Calculated properties

## monoclinic Sr₂Sb₂O₂S₃ in #12
PBEsol+D3 results
hole mass (harmonic mean over directions): 0.422 m_e

## monoclinic Ag₅InO₄ in #10
DFT (r2SCAN) results
density: 8.594 g/cm³
mean distance to the nearest neighbour: 2.231 Å
lattice constant a: 5.463 Å
lattice constant b: 3.205 Å
lattice constant c: 7.931 Å
β of the conventional cell: 92.08 °